DFT results

compound; case; functional; remark; result
dehydrated a-SiO2 with 1.4 free OH groups per nm² and strained, exposed Si atoms; "band of the bend of OH bonded to Si (mixed with the motion of the slab's own bonds; the higher in wavenumber of 2 such; one mode per cell), 1.5 nm² cell"; rev-vdW-DF2; "not checked against measurements; one small patch, and a learned potential made the glass"; surface-normal component of the infrared intensity per cell 97 km/mol
a-InGaO (In:Ga = 2:1); "O atom (bonded to 1 In and 2 Ga; 2.70 Å from the defect) at interstitial H (charge -1; as H on metal; nearest metals Ga at 1.6 Å, In at 2.1 Å, Ga at 3.0 Å, Ga at 3.1 Å and Ga at 3.4 Å)"; DFT-r2SCAN; "such values missed their lab check; a learned potential made the glass; usually not the lowest form at this charge"; "¹⁷O quadrupole coupling constant (C_Q) 3.96 MHz; EFG asymmetry parameter η 0.47"
reaction Mo((CH3)3CN)2Cl2(g) + SiH4(g) → Mo(s) + 2 CH3C(CH2)CH3(g) + SiCl2(g) + 3 H2(g) + N2(g); -; RPBE//rev-vdW-DF2; this method missed its lab check, putting depositions too far uphill; "ΔE_rxn (electronic) 2.04 eV; reaction free energy ΔG(T = 200 °C, pi = 1 bar for each gas) -1.90 eV; reaction free energy ΔG(T = 300 °C, pi = 1 bar for each gas) -2.61 eV; reaction free energy ΔG(T = 400 °C, pi = 1 bar for each gas) -3.33 eV"
the reaction HCOOH* → COOH* + H* on Ru(0001) precovered with 11.8 F per nm²; 1.02 nm² cell; harmonic transition-state theory on rev-vdW-DF2; this method missed its lab check on clean surfaces' barriers; "base-10 logarithm of the forward reaction rate constant in s⁻¹ at 200 °C -3.1; base-10 logarithm of the forward reaction rate constant in s⁻¹ at 300 °C -0.4; base-10 logarithm of the forward reaction rate constant in s⁻¹ at 400 °C 1.4; log10 of the backward rate constant in site⁻¹ s⁻¹ at 300 °C and unit coverages 8.2"
superlattice of alternating (110) layers of perovskite SrTiO3 and SrZrO3; 2 and 2 cation planes in turn, stress-free, space group Pc; r2SCAN+rVV10; not checked against measurements; "mean bond distance around Sr 2.704 angstrom; length of the shortest bond to any strontium atom 2.481 angstrom; Sr effective coordination number 9.3; max. Sr displacement from ideal site 0.27 angstrom; mean bond distance around Ti 1.947 angstrom; length of the shortest bond to any titanium atom 1.840 angstrom"
(0001) surface of β-Si3N4 bearing 6.0 NH2 and 6.0 NH per square nanometer; "band of the Si-N stretch of NH2 bonded to Hf and Si (the lower in wavenumber of 2 such; one mode per cell) at the reacting site after the step N-H* + N-HfCl3* → (N)2HfCl2* + HCl (earlier: HfCl4 binds at N-H and loses Cl as HCl), 1.5 nm² cell"; DFT-PBEsol; "another conformer than in r2SCAN+rVV10; the product may have lower forms"; average length of the stretching bonds 1.786 angstrom
the gas-phase protolysis SiCl4 + HBr → SiBrCl3 + HCl; -; PW6B95-D3(BJ)//ωB97X-D3(BJ); the same calculation in ωB97M-V missed its lab check on activation energies; enthalpy barrier at 298 K with respect to the free reactants on the singlet potential energy surface 162.3 kJ mol⁻¹
amorphous In-Ga-Zn oxide (In:Ga:Zn = 1:3:6); "O atom (bonded to 1 In, 1 Ga and 2 Zn; 3.57 Å from the defect) at an O vacancy (charge 0; the missing O was bonded to 4 Zn; nearest metals Zn at 1.6 Å, Zn at 1.8 Å, Zn at 1.9 Å, Zn at 2.6 Å and Ga at 3.5 Å)"; HSE06 on r2SCAN geometries; "such values missed their lab check; a learned potential made the glass"; ¹⁷O quadrupole coupling constant (C_Q) -3.74 MHz
amorphous Ga-Zn oxide (Ga:Zn = 1:2); "O atom (bonded to 2 Ga and 1 Zn; 3.42 Å from the defect) at an O vacancy (charge +2; the missing O was bonded to 3 Zn; nearest metals Zn at 1.8 Å, Zn at 1.9 Å, Ga at 3.0 Å, Ga at 3.1 Å and Ga at 3.2 Å)"; DFT-r2SCAN; "such values missed their lab check; a learned potential made the glass; includes a lasting rearrangement of the glass"; "¹⁷O quadrupole coupling constant (C_Q) 5.26 MHz; EFG asymmetry parameter η 0.67"
intermediate along the gas-phase ligand metathesis RhCl3 + Al(N(CH3)2)3 → Rh(N(CH3)2)Cl2 + Al(N(CH3)2)2Cl; singlet, with both the old and the new bonds; PBE0-D3(BJ)//ωB97X-D3(BJ); "not checked against measurements; a ground state's spin is unsure"; H_rel (298 K, separated reactants as zero) -359.0 kJ mol⁻¹
post-reaction complex of the gas-phase protolysis Al(CH3)2Cl + H2O2 → Al(CH3)(OOH)Cl + CH4; singlet; ωB97X-D3(BJ); -; "molar entropy at 298 K and 1 bar referenced to the isolated reactants -137.4 J/(mol K); Hirshfeld partial charge summed over the first reactant's atoms 0.10 e"
adsorbed Cl atom on the Si-terminated NiSi2(111) surface precovered with 3.5 N(CH3)2/nm²; 1.15 nm² cell; optB88-vdW//rev-vdW-DF2; the same calculation in rev-vdW-DF2 missed its lab check on clean surfaces; "adsorption energy, with more negative values meaning stronger binding -3.46 eV; change in E_ads with respect to the pristine surface (positive = less strongly bound) 0.11 eV"